DFT results

| Formula | Symmetry | System | Method | Remark | Result |
|---|---|---|---|---|---|
| Ga4HgP4Se | R3m | - | r2SCAN | without LO-TO splitting | highest zone-center phonon frequency 378 cm⁻¹ |
| Cu2GaAlSe4 | I-4 | - | r2SCAN | - | elastic constant (C16) -0.2 GPa |
| tetragonal tungsten disilicide | I4/mmm | W 4f7/2 core level | HSE06 | The crystal has few states at the Fermi level, so the lifted electron may raise that level in the supercell, and the energy with it. In r2SCAN such crystals' lines lay up to 0.8 eV above those with the electron taken out | binding energy from the Fermi level 31.27 eV |
| CuBe2GaSe4 | I-42m | - | r2SCAN | - | thermal expansion at 300 K (a) 8.6 ppm/K; thermal expansion at 300 K (b) 8.6 ppm/K; thermal expansion at 300 K (c) 8.9 ppm/K |
| spinel MnO4Rh2 | - | 600 K | r2SCAN+U | - | frequency below which heat is carried (50%) 81 cm-1; frequency below which heat is carried (90%) 214 cm-1 |
| CuSScSe | C2/m | - | r2SCAN | without LO-TO splitting | highest zone-center phonon frequency 312 cm⁻¹ |
| Ba4Te3Se | Pmmm | - | r2SCAN+rVV10 | without LO-TO splitting | highest zone-center phonon frequency 124 cm⁻¹ |
| Ag2CuTaS4 | Pmn21 | at 300 K | r2SCAN | - | cubic forces at classical thermal displacements percent of harmonic 22; four phonon percent of heat carrying phonons scattering 28; tunnelling percent of conductivity 25 |
| Ag2La2O2SeTe | P4mm | holes | HSE06 with spin–orbit coupling | - | highest power factor over relaxation time (300 K) 6.4 ×10¹⁰ W/(m K² s); highest power factor over relaxation time (600 K) 23 ×10¹⁰ W/(m K² s); highest power factor over relaxation time (900 K) 41 ×10¹⁰ W/(m K² s) |
| SrNi2O4 | P21/m | - | r2SCAN+U | without LO-TO splitting | highest zone-center phonon frequency 666 cm⁻¹ |
| lenaite (silver iron sulfide) | - | - | r2SCAN | - | percent change of axes for 1 percent of volume (a) 0.27; percent change of axes for 1 percent of volume (c) 0.46 |
| CaMg2Sb2 | P-3m1 | 300 K | r2SCAN+rVV10 | - | frequency below which heat is carried (50%) 49 cm-1; frequency below which heat is carried (90%) 99 cm-1 |
| Ga2Se2S | Cc | at 300 K | r2SCAN | - | frequency below which heat is carried in 100 nm grains (50%) 45 cm-1; frequency below which heat is carried in 100 nm grains (90%) 108 cm-1 |
| Mn3O14P4Sr | P21/c | - | r2SCAN+U | without LO-TO splitting | highest zone-center phonon frequency 1213 cm⁻¹ |
| AsNbO6Sr | P312 | - | r2SCAN | signs depend on the cell's orientation | piezoelectric stress coefficient (e14) -0.19 C/m²; piezoelectric stress coefficient (e22) 0.22 C/m² |
| delafossite YCuO2 | R-3m | - | r2SCAN | without LO-TO splitting | highest zone-center phonon frequency 679 cm⁻¹ |